InGaZnO4 (P2/m), Cr on Ga's site, with its cations ordered, net spin 1 μB at charge +2 and 2 μB at charge +1; HSE06 + one-dimensional multiphonon theory (remark: the carrier changes its orbital on the way; other routes probably dominate; such values missed their lab check badly, and real capture can be far faster); direct multiphonon capture cross-section at 300 K (electron capture at charge +2): 8.2e-21 cm²; direct multiphonon capture cross-section at 150 K (electron capture at charge +2): 1.1e-21 cm²; direct multiphonon capture cross-section at 450 K (electron capture at charge +2): 6e-20 cm²; direct multiphonon capture coefficient at 300 K (electron capture at charge +2): 1.9e-13 cm³/s; activation energy of the capture cross-section near 300 K (electron capture at charge +2): 0.11 eV; direct multiphonon capture cross-section at 300 K (hole capture at charge +1): 4.2e-22 cm²
amorphous SiO₂ with 4.1 OH/nm², reaction O-H* + (O)2SiHCl* → (O)3SiH* + HCl (later ligand exchange; following O-H* + SiHCl3 → O-SiHCl2* + HCl and then O-H* + O-SiHCl2* → (O)2SiHCl* + HCl; the grafted Si is bonded to two O of the surface), 1.45 nm² surface cell; RPBE//r²SCAN+rVV10 (remark: not checked against measurements; one patch of a glass that a learned potential made); reaction energy (to the separated products, at the best site found): 1.00 eV
substitutional Zn on an Al site near the amorphous Al₂O₃/amorphous InGaZn₄O₇ interface, 0.9 Å from interface 1 in a-Al₂O₃, coordinated by 4 O; r2SCAN (remark: one site in one model; the glass itself may hold the carrier; the same calculation in HSE06 missed its lab check); transition level above valence band of amorphous InGaZn4O7 (0/-1): 0.05 eV
monoclinic ZrO₂, space group P21/c, with Ce substituted on 3.12% of the cation sublattice, fully relaxed, single Zr₃₁CeO₆₄ SQS; HSE06 (remark: not checked against measurements); mean optical permittivity: 4.54
gaseous AsEt2, name: diethylarsenic; B2GP-PLYP-D3(BJ)//ωB97X-D3(BJ) (remark: not checked against measurements); vertical ionization energy: 7.74 eV; vertical electron affinity: 0.59 eV; adiabatic electron affinity: 0.76 eV; anion vertical detachment energy: 0.78 eV
rutile-phase TiO₂ containing 2 Al in place of Ti and 1 vacant O site per 16 formula units, lowest arrangement found, (100) film at -2% biaxial strain, space group Cm, the ideal rutile cell's axes; LDA (remark: not checked against measurements; the rutile cell can't hold a distortion that may lower it; undoped rutile TiO2 comes out much too soft; includes local shifts around the defects); mean polar displacement of Ti along a: 0.037 Å; mean polar displacement of Ti along b: 0.032 Å; mean polar displacement of Ti along c: 0.000 Å; ionic polarization from formal charges: 7.9 μC/cm²
an adlayer of Cp on Mo(321), 1.67 nm² cell; r²SCAN+rVV10//rev-vdW-DF2 (remark: not checked against measurements); mean formation energy per adsorbate (4.2 per nm², against CH4(g) and H2(g)): 4.63 eV
CH₃C(C)C(C)CH₂(a) → CH₂C(C)C(C)CH₂(a) + H(a) on the Ru(0001) facet; rev-vdW-DF2; C-H distance in the transition state (breaking bond): 1.45 Å; magnitude of the transition state's imaginary frequency (rigid slab): 680 cm-1; net Bader charge on the adsorbate in the transition state: -1.08 e; zero-point correction to the forward barrier: -0.16 eV
isolated slab with 5 metal-atom layers built from bulk Fm-3m HfO₂ in the (111) orientation, in-plane lattice relaxed, with areas as cut, bare, held to its symmetry; one-shot HSE06 on r²SCAN+rVV10 orbitals and geometries (remark: not checked against measurements; keeps its phase only while its symmetry is held; the k-mesh can miss a band edge); ionisation energy (mean of both faces): 8.18 eV; electron affinity (mean of both faces): 2.44 eV; calculated band gap (counting any surface states): 5.74 eV
amorphous 2:2:1 indium-gallium-zinc oxide, O atom (neighbours Ga at 1.86 Å (which has 4 O), Zn at 2.01 Å (4 O), In at 2.11 Å (6 O)), undefected host, quenched structure no. 2; HSE06 ΔSCF on r²SCAN geometries (remark: not checked against measurements; a learned potential made the glass); core-level O 1s binding-energy shift (relative to its element's mean in the defect-free film): -0.30 eV
elemental silicon (Si), Bi_Si-Siᵢ, charge -1, atom: Si with 3 Si at 2.28 to 2.34 Å and 1 Bi at 2.52 Å, part of the defect; PBEsol ΔSCF on r²SCAN geometries (remark: such values missed their lab check; one k-point can split like atoms by about 0.3 eV; the frozen core may make Si's shifts 10 to 20% too large); core-level Si 2p binding-energy shift (relative to the perfect crystal): -0.64 eV
transition state of the gas-phase reaction Si(CH3)3(N(CH3)2) + SiH(NH2)3 → SiH(CH3)3 + Si(NH2)3(N(CH3)2), singlet path; second reactant: a molecular model of a hydride on nitride; surface modeled: silicon nitride; ωB97X-D3(BJ); Si-N distance (forming bond): 1.84 Å; Si-N Mayer bond order (forming bond): 0.78